Computed values

Crystal & Symmetry & Functional & Modulus of rigidity [GPa] & Modulus of elasticity [GPa] \\
\hline
orthorhombic YPdSn & Pnma & r2SCAN meta-GGA & 42 & 111 \\
orthorhombic Y$_3$As$_2$Te & Immm & r2SCAN+rVV10 & 51 & 127 \\